First-principles data

## Ca2AuZn2 [C2/m], 197Au Mössbauer spectrum
r²SCAN results
quadrupole splitting (Au): 1.42 mm/s
field gradient Vzz (Au): 11.9 ×10²¹ V/m²
field gradient's asymmetry (Au): 0.88

## monoclinic Mn2P5O16 [P2/c, no. 13]
r2SCAN+U shifted to the HSE06 gap results
refractive index at long wavelengths: 3.23
electronic permittivity: 14.1

## cubic Ir7Ho4Ge6 [Im-3m, no. 229]
r²SCAN results
field gradient Vzz (Ge): 0.86 ×10²¹ V/m²
quadrupole coupling size (Ge): 4.09 MHz
highest NQR line (Ge): 0.681 MHz

## orthorhombic BeZn2O3 [Imm2, no. 44], native beryllium interstitial (Be_i), under the most favorable growth conditions for the defect
r2SCAN with HSE06 band edges results
remark: further charges may be stable
formation energy with Fermi level at valence band top (charge +1): 0.58 eV

## triclinic Ba2B2O5 [P-1, no. 2]
r²SCAN results
hole Frohlich coupling: 9.28

## cubic AlIn3As4 [P-43m, no. 215], indium-site chromium (Cr_In)
HSE06 results
emission width at 300 K (electron capture at charge 0): 0.26 eV

## tetragonal Zn2Au4YCa [P4/mmm, no. 123]
r²SCAN results
field gradient Vzz (Au): -1.88 ×10²¹ V/m²
field gradient's asymmetry (Au): 0.75
quadrupole coupling size (Au): 24.9 MHz
highest NQR line (Au): 13.6 MHz

## tetragonal Fe2CaSi2 [I4/mmm, no. 139]
r2SCAN + spin-orbit coupling results
orbital moments (spins along [0 1 0.42], Fe): 0.058 μB
orbital moments (spins along [0 1 0.42], Si): -0.004 μB
orbital moments (spins along a, Fe): 0.051 μB
orbital moments (spins along a, Si): 0.001 μB